Calculated properties

formula	case	method	remark	result
reaction of GeH3-OH with HF in water that breaks the Ge-O bond	3 additional explicit water molecules, 1 M etchant, associative mechanism	ωB97M-V/SMD//B3LYP-D4	this method missed its lab check	electronic energy of the entrance-channel complex relative to the separated-reactant asymptote -23.8 kJ/mol; electronic energy of TS1 (Ge–F bond formation and 2 H transfers) relative to the separated reactants 15.6 kJ/mol; electronic energy change from the separated reactants to the first intermediate (adduct) 15.0 kJ/mol; electronic energy of TS2 (2 H transfers) relative to the separated reactants 15.1 kJ/mol; E_el(INT2, adduct) − E_el(separated reactants) -42.8 kJ/mol; ΔE_el(separated reactants → product complex) -42.5 kJ/mol
aqueous cleavage of the Si-O bond of SiH-O at a corner of the cage Si4O6, whose other corners bear H (a cluster model of hydrogen silsesquioxane) by acid hydrolysis with H3O⁺	3 additional explicit water molecules, 1 M etchant, associative mechanism	ωB97M-V/SMD//B3LYP-D4	this method missed its lab check; probably too high, as the hydronium must stay beside the bond	electronic energy of the entrance-channel complex relative to the separated-reactant asymptote -25.7 kJ/mol; electronic energy of transition state 1 (silicon–oxygen bond formation) referenced to the infinitely separated reactants -7.8 kJ/mol; electronic energy of INT (adduct) relative to infinitely separated reactants -8.4 kJ/mol; electronic energy change from the separated reactants to the second transition state, in which the Si–O bond is cleaved and 2 H transfers take place 3.3 kJ/mol; ΔE_el(separated reactants → product complex) -85.8 kJ/mol
aqueous reaction in which the HO2⁻ anion oxidizes the germanium–silicon bond of the SiGe model cluster GeH(OH)2-SiH3	3 additional explicit water molecules, 1 M etchant, stepwise oxidation	ωB97M-V/SMD//B3LYP-D4	this method missed its lab check	electronic energy of the entrance-channel complex relative to the separated-reactant asymptote -49.8 kJ/mol; electronic energy of transition state 1 (silicon–oxygen bond formation) referenced to the infinitely separated reactants -46.5 kJ/mol; electronic energy of the intermediate relative to the separated reactants (with the bond whole) -67.3 kJ/mol; electronic energy of the second transition state relative to the separated reactants (Ge-O forms, Ge-Si breaks and O-O breaks) -33.9 kJ/mol; ΔE_el(separated reactants → product complex) -530.7 kJ/mol
aqueous-phase scission of the germanium–oxygen bond in GeCl3-OGeH3 (a molecular model for GeO2) by HF	3 additional explicit water molecules, 1 M etchant, associative mechanism	ωB97M-V/SMD//B3LYP-D4	this method missed its lab check	electronic energy of the entrance-channel complex relative to the separated-reactant asymptote -19.6 kJ/mol; electronic energy of TS1 (Ge–F bond formation and 2 H transfers) relative to the separated reactants -16.8 kJ/mol; electronic energy change from the separated reactants to the first intermediate (adduct) -44.3 kJ/mol; electronic energy of the second transition state relative to the separated reactants (Ge-O forms and H transfer) -26.5 kJ/mol; E_el(INT2, adduct) − E_el(separated reactants) -66.9 kJ/mol; E_el(TS3, Ge–O breaking and H transfer) − E_el(separated reactants) -22.6 kJ/mol
aqueous cleavage of the Si-H bond of Si-H on the dimer of a nine-atom cage cut from Si(100) and capped with H (a cluster model of silicon) by F⁻	3 additional explicit water molecules, 1 M etchant, associative mechanism	ωB97M-V/SMD//B3LYP-D4	this method missed its lab check	electronic energy of the entrance-channel complex relative to the separated-reactant asymptote -23.8 kJ/mol; electronic energy of TS1 (Si–O bond formation and 2 H transfers) relative to the separated reactants 47.8 kJ/mol; electronic energy change from the separated reactants to the first intermediate (adduct) 31.7 kJ/mol; electronic energy of the second transition state relative to the separated reactants (Si-F forms, Si-O breaks and 3 H transfers) 82.6 kJ/mol; E_el(INT2, adduct) − E_el(separated reactants) -12.8 kJ/mol; electronic energy of the third transition state relative to the separated reactants (Si-H breaks and H transfer) 90.3 kJ/mol
Ge-H cleavage reaction between the HF2⁻ anion and SiGe in aqueous media (cluster model: Ge(SiH3)2F-H)	extra explicit H2O: 3, etchant: 1 mol/L, pathway: direct, no adduct	ωB97M-V/SMD//B3LYP-D4	this method missed its lab check	electronic energy of the entrance-channel complex relative to the separated-reactant asymptote -41.4 kJ/mol; electronic energy of the transition state relative to the separated reactants (2 Ge-F bonds form, Ge-H breaks and H transfer) 66.0 kJ/mol; ΔE_el(separated reactants → product complex) -51.7 kJ/mol
aqueous cleavage of the Si-O bond of Si(CH2NH2)(OH)2-OSiH3 (a cluster model of a low-k film or a silane's monolayer) by F⁻	3 additional explicit water molecules, 1 M etchant, associative mechanism	ωB97M-V/SMD//B3LYP-D4	this method missed its lab check	electronic energy of the entrance-channel complex relative to the separated-reactant asymptote -83.2 kJ/mol; electronic energy of transition state 1 (silicon–fluorine bond formation) referenced to the infinitely separated reactants -49.8 kJ/mol; electronic energy of INT (adduct) relative to infinitely separated reactants -68.1 kJ/mol; ΔE(TS2, Si–O cleavage) relative to separated reactants -28.6 kJ/mol; ΔE_el(separated reactants → product complex) -67.2 kJ/mol
the aqueous cleavage of the Ge-Si bond of Ge(SiH3)2(OH)-SiH3 (a cluster model of SiGe) by F⁻	3 further explicit waters, etchant at 1 mol/L, associative path	ωB97M-V/SMD//B3LYP-D4	this method missed its lab check	electronic energy of the entrance-channel complex relative to the separated-reactant asymptote -42.3 kJ/mol; electronic energy change from the separated reactants to the first intermediate (adduct) -27.6 kJ/mol; ΔE(TS2, Ge–Si cleavage) relative to separated reactants 73.4 kJ/mol; ΔE_elec of INT2 (bond broken, new group on the center) vs. separated reactants 64.7 kJ/mol; relative electronic energy of TS3 (H transfer, separated reactants set to zero) 89.6 kJ/mol; ΔE_el(separated reactants → product complex) -35.9 kJ/mol
aqueous cleavage of the Si-O bond of Si(OH)-O at a bridgehead of the cage Si(OSiH2O)3SiH (a cluster model of SiO2) by H3PO4	3 additional explicit water molecules, 1 M etchant, associative mechanism	ωB97M-V/SMD//B3LYP-D4	this method missed its lab check	electronic energy of the entrance-channel complex relative to the separated-reactant asymptote -48.1 kJ/mol; electronic energy of transition state 1 (silicon–oxygen bond formation) referenced to the infinitely separated reactants -19.5 kJ/mol; electronic energy of INT (adduct) relative to infinitely separated reactants -26.5 kJ/mol; ΔE(TS2, Si–O cleavage + H transfer) vs. separated reactants -1.7 kJ/mol; ΔE_el(separated reactants → product complex) -51.7 kJ/mol
the aqueous cleavage of the Si-N bond of Si(NH2)3-NH2 (a cluster model of silicon nitride) by water (helped by ethylenediamine)	3 further explicit waters, etchant at 1 mol/L, associative path	ωB97M-V/SMD//B3LYP-D4	this method missed its lab check	electronic energy of the entrance-channel complex relative to the separated-reactant asymptote -48.4 kJ/mol; E_el(TS1) − E_el(separated reactants) for Si–O bond formation with H transfer -9.6 kJ/mol; electronic energy change from the separated reactants to the first intermediate (adduct) -16.7 kJ/mol; electronic energy of the hydrogen-transfer transition state (TS2) referenced to the infinitely separated reactants -9.4 kJ/mol; E_el(INT2, adduct) − E_el(separated reactants) -63.7 kJ/mol; electronic energy change from the separated reactants to transition state 3 (Si-N bond dissociation) -54.9 kJ/mol
aqueous cleavage of the Si-C bond of Si(OH)3-C≡CH (a cluster model of a low-k film, as made or after a plasma) by acid hydrolysis with H3O⁺	3 additional explicit water molecules, 1 M etchant, associative mechanism	ωB97M-V/SMD//B3LYP-D4	this method missed its lab check; probably too high, as the hydronium must stay beside the bond	electronic energy of the entrance-channel complex relative to the separated-reactant asymptote -39.2 kJ/mol; electronic energy of transition state 1 (silicon–oxygen bond formation) referenced to the infinitely separated reactants 1.7 kJ/mol; electronic energy of INT (adduct) relative to infinitely separated reactants -10.9 kJ/mol; electronic energy change from the separated reactants to the second transition state, in which the Si–C bond is cleaved and 3 H transfers take place 83.6 kJ/mol; ΔE_el(separated reactants → product complex) -88.3 kJ/mol
F⁻ attack on a WO2(OH)-OWO2OH cluster representing WO3 with W–O bond rupture in aqueous medium	3 additional explicit waters, etchant concentration 1 mol/L, via initial coordination of the entering group to the metal	ωB97M-V/SMD//B3LYP-D4	this method missed its lab check; includes the metal's uptake of water; the metal may hold too few waters; forms with a further bridge, which can be much lower, were left out	electronic energy of the entrance-channel complex relative to the separated-reactant asymptote -106.4 kJ/mol; E_el(TS1) − E_el(separated reactants) for W–F bond formation with H transfer -88.9 kJ/mol; E_el(INT1, bond intact, new non-water group on the metal) − E_el(separated reactants) -154.4 kJ/mol; electronic energy of the hydrogen-transfer transition state (TS2) referenced to the infinitely separated reactants -119.7 kJ/mol; second-intermediate electronic energy (bond not yet cleaved, incoming non-water group coordinated to the metal, zero at infinitely separated reactants) -129.2 kJ/mol; electronic energy change from the separated reactants to transition state 3 (W-O bond dissociation) -111.1 kJ/mol
the aqueous cleavage of the Sn-O bond of Sn(OH)3-OSn(OH)3 (a cluster model of SnO2) by HF2⁻ with NH4⁺	3 further explicit waters, etchant at 1 mol/L, its parts already together, a path on which the metal first binds the new group	ωB97M-V/SMD//B3LYP-D4	this method missed its lab check; includes the metal's uptake of water; the metal may hold too few waters; forms with a further bridge, which can be much lower, were left out	electronic energy of the entrance-channel complex relative to the separated-reactant asymptote -127.4 kJ/mol; E_el(TS1) − E_el(separated reactants) for Sn–F bond formation with H transfer -117.9 kJ/mol; E_el(INT1, bond intact, new non-water group on the metal) − E_el(separated reactants) -191.4 kJ/mol; electronic energy of the second transition state relative to the separated reactants (Sn-F forms and 2 H transfers) -143.5 kJ/mol; second-intermediate electronic energy (bond not yet cleaved, incoming non-water group coordinated to the metal, zero at infinitely separated reactants) -224.7 kJ/mol; electronic energy change from the separated reactants to transition state 3 (Sn-O bond dissociation) -169.4 kJ/mol
aqueous cleavage of the Si-N bond of Si(NH2)2(OH)-NHSiH3 (a cluster model of silicon nitride) by H2O2 (keeping its O-O bond)	3 additional explicit water molecules, 1 M etchant, associative mechanism	ωB97M-V/SMD//B3LYP-D4	this method missed its lab check	electronic energy of the entrance-channel complex relative to the separated-reactant asymptote -49.7 kJ/mol; electronic energy of transition state 1 (silicon–oxygen bond formation) referenced to the infinitely separated reactants 4.7 kJ/mol; electronic energy change from the separated reactants to the first intermediate (adduct) -82.7 kJ/mol; electronic energy of the hydrogen-transfer transition state (TS2) referenced to the infinitely separated reactants -32.4 kJ/mol; E_el(INT2, adduct) − E_el(separated reactants) -39.9 kJ/mol; relative electronic energy of TS3 (H transfer, separated reactants set to zero) -20.3 kJ/mol
aqueous reaction in which the HO2⁻ anion oxidizes the germanium–silicon bond of the SiGe model cluster Ge(SiH3)(OH)2-SiH3	2 additional explicit water molecules, 1 M etchant, stepwise oxidation	ωB97M-V/SMD//B3LYP-D4	this method missed its lab check	electronic energy of the entrance-channel complex relative to the separated-reactant asymptote -50.3 kJ/mol; electronic energy of transition state 1 (germanium–oxygen bond formation) referenced to the infinitely separated reactants -43.8 kJ/mol; electronic energy change from the separated reactants to the first intermediate (adduct) -55.4 kJ/mol; electronic energy of the second transition state relative to the separated reactants (Si-O forms and Ge-O breaks) -45.0 kJ/mol; electronic energy of the second intermediate relative to the separated reactants (with the bond whole) -66.9 kJ/mol; electronic energy change from the separated reactants to transition state 3 (Ge-Si bond dissociation) -48.2 kJ/mol
Y–O hydrolysis (cluster: YCl2(H2O)-OY(OH)2(H2O), model for: Y2O3, reagent and solvent: water)	neat H₂O, hydrolytic route, 3 added explicit H₂O	ωB97M-V/SMD//B3LYP-D4	this method missed its lab check; includes the metal's uptake of water; the metal may hold too few waters; forms with a further bridge, which can be much lower, were left out	electronic energy of the entrance-channel complex relative to the separated-reactant asymptote -154.4 kJ/mol; E_el(TS) − ΣE_el(isolated reactants) for Y–O cleavage -108.9 kJ/mol; ΔE_el(separated reactants → product complex) -126.5 kJ/mol
Ge-H scission by H2O (aq., GeH(SiH3)F-H cluster for SiGe)	neat H₂O, associative path, 3 added explicit H₂O	ωB97M-V/SMD//B3LYP-D4	this method missed its lab check	electronic energy of the entrance-channel complex relative to the separated-reactant asymptote -25.8 kJ/mol; electronic energy of INT (adduct) relative to infinitely separated reactants -29.3 kJ/mol; electronic energy of the second transition state relative to the separated reactants (Ge-H breaks and 4 H transfers) 102.8 kJ/mol; ΔE_el(separated reactants → product complex) -20.5 kJ/mol
wet-etch step in which aqueous HF cleaves the Ge-H bond of SiGe (modeled as the cluster Ge(SiH3)F2-H)	3 additional explicit water molecules, 1 M etchant, associative mechanism	ωB97M-V/SMD//B3LYP-D4	this method missed its lab check	electronic energy of the entrance-channel complex relative to the separated-reactant asymptote -29.1 kJ/mol; E_el(TS1) − E_el(separated reactants) for Ge–F bond formation with H transfer -26.8 kJ/mol; electronic energy of INT (adduct) relative to infinitely separated reactants -33.8 kJ/mol; ΔE_el(TS2, Ge–H cleavage + H transfer) vs. separated reactants 73.8 kJ/mol; ΔE_el(separated reactants → product complex) -42.6 kJ/mol
cleavage of the Si–C bond in SiF3-CH3, a molecular model of low-k organosilicate glass, by the OH⁻ ion in water	no further explicit waters, etchant at 1 mol/L, associative path	ωB97M-V/SMD//B3LYP-D4	this method missed its lab check; with so few waters the separated reactants lie too high, so the etchant seems too reactive	electronic energy of the entrance-channel complex relative to the separated-reactant asymptote -5.4 kJ/mol; electronic energy of transition state 1 (silicon–oxygen bond formation) referenced to the infinitely separated reactants -3.9 kJ/mol; electronic energy of INT (adduct) relative to infinitely separated reactants -142.5 kJ/mol; ΔE(TS2, Si–C cleavage + H transfer) vs. separated reactants 24.3 kJ/mol; ΔE_el(separated reactants → product complex) -187.5 kJ/mol
aqueous cleavage of the Si-H bond of SiH(SiH3)2-H (a cluster model of silicon) by HF with HCl	3 additional explicit water molecules, 1 M preassociated etchant, direct pathway without adduct formation	ωB97M-V/SMD//B3LYP-D4	this method missed its lab check	electronic energy of the entrance-channel complex relative to the separated-reactant asymptote -23.1 kJ/mol; electronic energy of the transition state relative to the separated reactants (Si-F forms, Si-H breaks and 3 H transfers) 46.9 kJ/mol; ΔE_el(separated reactants → product complex) -88.8 kJ/mol
aqueous-phase scission of the silicon–germanium bond in SiF3-GeH3 (a molecular model for SiGe) by HF	3 additional explicit water molecules, 1 M etchant, associative mechanism	ωB97M-V/SMD//B3LYP-D4	this method missed its lab check	electronic energy of the entrance-channel complex relative to the separated-reactant asymptote -19.8 kJ/mol; electronic energy of TS1 (Si–F bond formation and 2 H transfers) relative to the separated reactants -17.2 kJ/mol; electronic energy change from the separated reactants to the first intermediate (adduct) -50.4 kJ/mol; ΔE(TS2, Si–Ge cleavage) relative to separated reactants 42.6 kJ/mol; ΔE_elec of INT2 (bond broken, new group on the center) vs. separated reactants 34.7 kJ/mol; electronic energy of the third transition state relative to the separated reactants (Si-O forms and 2 H transfers) 39.2 kJ/mol
the aqueous cleavage of the Ge-Si bond of GeH2(SiH3)-SiH3 (a cluster model of SiGe) by H3PO4	3 further explicit waters, etchant at 1 mol/L, direct path with no adduct	ωB97M-V/SMD//B3LYP-D4	this method missed its lab check	electronic energy of the entrance-channel complex relative to the separated-reactant asymptote -28.2 kJ/mol; electronic energy of the transition state relative to the separated reactants (Ge-O forms, Ge-Si breaks and 3 H transfers) 133.0 kJ/mol; ΔE_el(separated reactants → product complex) -35.4 kJ/mol
the aqueous cleavage of the Si-O bond of SiH2(SiH3)-OH (a cluster model of silicon) by HF with H3O⁺	3 further explicit waters, etchant at 1 mol/L, its parts already together, associative path	ωB97M-V/SMD//B3LYP-D4	this method missed its lab check	electronic energy of the entrance-channel complex relative to the separated-reactant asymptote -33.5 kJ/mol; electronic energy of TS1 (Si–F bond formation and 2 H transfers) relative to the separated reactants -11.3 kJ/mol; electronic energy of INT (adduct) relative to infinitely separated reactants -53.9 kJ/mol; ΔE_el(separated reactants → product complex) -58.5 kJ/mol
aqueous reaction in which the HO2⁻ anion oxidizes the silicon–germanium bond of the SiGe model cluster SiH2(OH)-Ge(SiH3)3	3 additional explicit water molecules, 1 M etchant, stepwise oxidation	ωB97M-V/SMD//B3LYP-D4	this method missed its lab check	electronic energy of the entrance-channel complex relative to the separated-reactant asymptote -76.9 kJ/mol; electronic energy of transition state 1 (silicon–oxygen bond formation) referenced to the infinitely separated reactants -46.3 kJ/mol; electronic energy of INT (adduct) relative to infinitely separated reactants -78.4 kJ/mol; electronic energy of the second transition state relative to the separated reactants (Ge-O forms, Si-Ge breaks, O-O breaks and H transfer) -57.5 kJ/mol; ΔE_el(separated reactants → product complex) -502.3 kJ/mol
the aqueous cleavage of the Y-O bond of Y(OH)F(H2O)-OY(OH)2(H2O) (a cluster model of Y2O3) by H3PO4	3 further explicit waters, etchant at 1 mol/L, a path on which the metal first binds the new group	ωB97M-V/SMD//B3LYP-D4	this method missed its lab check; includes the metal's uptake of water; the metal may hold too few waters; forms with a further bridge, which can be much lower, were left out	electronic energy of the entrance-channel complex relative to the separated-reactant asymptote -219.9 kJ/mol; electronic energy of transition state 1 (yttrium–oxygen bond formation) referenced to the infinitely separated reactants -214.3 kJ/mol; E_el(INT1, bond intact, new non-water group on the metal) − E_el(separated reactants) -255.3 kJ/mol; electronic energy of the second transition state (formation of the Y–O bond) with respect to the isolated reactants -249.8 kJ/mol; second-intermediate electronic energy (bond not yet cleaved, incoming non-water group coordinated to the metal, zero at infinitely separated reactants) -275.9 kJ/mol; relative electronic energy of TS3 (H transfer, separated reactants set to zero) -249.0 kJ/mol
Ge–Si bond oxidation by peracetic acid in water (GeH2(SiH3)–SiH3 cluster model of SiGe)	microsolvated by 3 additional waters, 1 mol/L etchant, concerted oxidation	ωB97M-V/SMD//B3LYP-D4	this method missed its lab check	electronic energy of the entrance-channel complex relative to the separated-reactant asymptote -29.5 kJ/mol; electronic energy of the transition state relative to the separated reactants (Ge-O forms, Si-O forms, Ge-Si breaks, O-O breaks and 2 H transfers) 61.3 kJ/mol; ΔE_el(separated reactants → product complex) -461.3 kJ/mol
the aqueous cleavage of the Ti-O bond of Ti(OH)3-OTi(OH)3 (a cluster model of TiO2) by H2SO4	3 further explicit waters, etchant at 1 mol/L, its parts already together, a path on which the metal first binds the new group	ωB97M-V/SMD//B3LYP-D4	this method missed its lab check; includes the metal's uptake of water; the metal may hold too few waters; forms with a further bridge, which can be much lower, were left out	electronic energy of the entrance-channel complex relative to the separated-reactant asymptote -106.5 kJ/mol; electronic energy of transition state 1 (titanium–oxygen bond formation) referenced to the infinitely separated reactants -44.5 kJ/mol; ΔE_el of the intermediate vs. separated reactants (scissile bond intact, new non-aqua ligand on the metal) -115.4 kJ/mol; ΔE(TS2, Ti–O cleavage) relative to separated reactants -98.4 kJ/mol; ΔE_el(separated reactants → product complex) -101.5 kJ/mol
aqueous-phase scission of the indium–arsenic bond in In(OH)2(H2O)-AsH2 (a molecular model for InAs) by HCl	extra explicit H2O: 3, etchant: 1 mol/L, preassociated, pathway: metal binds incoming ligand first	ωB97M-V/SMD//B3LYP-D4	this method missed its lab check; includes the metal's uptake of water; the metal may hold too few waters	electronic energy of the entrance-channel complex relative to the separated-reactant asymptote -123.7 kJ/mol; electronic energy of transition state 1 (indium–chlorine bond formation) referenced to the infinitely separated reactants -113.0 kJ/mol; E_el(INT1, bond intact, new non-water group on the metal) − E_el(separated reactants) -137.3 kJ/mol; electronic energy of the hydrogen-transfer transition state (TS2) referenced to the infinitely separated reactants -29.3 kJ/mol; second-intermediate electronic energy (bond not yet cleaved, incoming non-water group coordinated to the metal, zero at infinitely separated reactants) -81.3 kJ/mol; electronic energy change from the separated reactants to transition state 3 (In-As bond dissociation) -64.4 kJ/mol
aqueous cleavage of the Sn-O bond of Sn(OH)3-OZn(OH)(H2O)2 (a cluster model of an oxide of In, Ga, Zn or Sn, such as IGZO or ITO) by F⁻	3 additional explicit waters, etchant concentration 1 mol/L, via initial coordination of the entering group to the metal	ωB97M-V/SMD//B3LYP-D4	this method missed its lab check; includes the metal's uptake of water; the metal may hold too few waters; forms with a further bridge, which can be much lower, were left out	electronic energy of the entrance-channel complex relative to the separated-reactant asymptote -155.2 kJ/mol; electronic energy of transition state 1 (tin–fluorine bond formation) referenced to the infinitely separated reactants -126.9 kJ/mol; ΔE_el of the intermediate vs. separated reactants (scissile bond intact, new non-aqua ligand on the metal) -185.1 kJ/mol; ΔE(TS2, Sn–O cleavage) relative to separated reactants -122.0 kJ/mol; ΔE_el(separated reactants → product complex) -160.9 kJ/mol
cleavage of the Si–O bond in Si(CH3)2F-OSiH3, a molecular model of low-k organosilicate glass, by the HF2⁻ ion in water	3 additional explicit water molecules, 1 M etchant, associative mechanism	ωB97M-V/SMD//B3LYP-D4	this method missed its lab check	electronic energy of the entrance-channel complex relative to the separated-reactant asymptote -25.9 kJ/mol; electronic energy of transition state 1 (silicon–fluorine bond formation) referenced to the infinitely separated reactants -11.5 kJ/mol; electronic energy of INT (adduct) relative to infinitely separated reactants -22.3 kJ/mol; ΔE(TS2, Si–O cleavage + H transfer) vs. separated reactants 0.9 kJ/mol; ΔE_el(separated reactants → product complex) -25.9 kJ/mol
wet-chemical oxidation of the Ge–Ge bond in the germanium model GeH2(GeH3)-GeH3 with aqueous HOCl as the oxidant	microsolvated by 3 additional waters, 1 mol/L etchant, concerted oxidation	ωB97M-V/SMD//B3LYP-D4	this method missed its lab check	electronic energy of the entrance-channel complex relative to the separated-reactant asymptote -26.1 kJ/mol; electronic energy of the transition state relative to the separated reactants (2 Ge-O bonds form, Ge-Ge breaks, O-Cl breaks and H transfer) 96.2 kJ/mol; ΔE_el(separated reactants → product complex) -324.7 kJ/mol
aqueous cleavage of the Si-Si bond of SiF-Si across the dimer of a nine-atom cage cut from Si(100) and capped with H (a cluster model of silicon) by HF	3 additional explicit water molecules, 1 M etchant, associative mechanism	ωB97M-V/SMD//B3LYP-D4	this method missed its lab check	electronic energy of the entrance-channel complex relative to the separated-reactant asymptote -22.1 kJ/mol; E_el(TS1) − E_el(separated reactants) for Si–F bond formation with H transfer -2.9 kJ/mol; electronic energy change from the separated reactants to the first intermediate (adduct) -9.8 kJ/mol; ΔE‡_elec (separated reactants → TS2, Si–Si bond rupture) 12.7 kJ/mol; ΔE_elec of INT2 (bond broken, new group on the center) vs. separated reactants 8.5 kJ/mol; relative electronic energy of TS3 (H transfer, separated reactants set to zero) 16.6 kJ/mol